{"compound": "aqueous-phase [Co(C2H6O7P2)(H2O)4]+", "system": "octahedral, singlet, ligand bound by 2 phosphoryl O, protonated at alcohol O and phosphoryl O ×2; ligand, in any protonation state: 1-hydroxyethane-1,1-diphosphonate", "method": "ωB97M-V/SMD//B3LYP-D4 with no outer waters", "HOMO energy [eV]": -10.205, "LUMO energy (may be a diffuse state) [eV]": -0.842, "continuum solvation energy [kJ/mol]": -383.7, "dipole moment (about the center of mass) [D]": 17.01}
{"compound": "otherwise bare Cu2O(111) slab with adsorbed ClSiMe3", "system": "coverage 0.81 per nm², intact", "method": "RPBE-D3//r²SCAN+rVV10", "remark": "not checked against measurements; at best metastable, as a reacted form is lower in r2SCAN+rVV10", "adsorption energy (negative if bound) [eV]": -1.02}
{"compound": "amorphous Al2O3 with 7.2 OH per nm²", "system": "C atom (bonded to 2 H, N and C; one of 2 alike) of intact adsorbed SiH3(NEt2), coverage 0.90 per nm²", "method": "HSE06 ΔSCF on r²SCAN+rVV10 geometries", "remark": "its lab check passed, but had no case like this; one small patch, and a learned potential made the glass; the surface is metastable, as it has a lower form", "core-level C 1s binding energy (from the vacuum level of the adsorbate-free surface, calibrated to one measured line) [eV]": 291.23}
{"compound": "Si-O bond-breaking step in wet etching of SiO2 (modeled by the SiF3-OSi(OH)3 cluster) by liquid water", "system": "3 further explicit waters, in pure water, associative path", "method": "r²SCAN-D4/SMD//B3LYP-D4", "remark": "this method missed its lab check", "Gibbs energy of the fourth transition state relative to the separated reactants (Si-O breaks, 25 °C) [kJ/mol]": 20.9, "Gibbs energy of the product complex relative to the separated reactants (25 °C) [kJ/mol]": 1.8}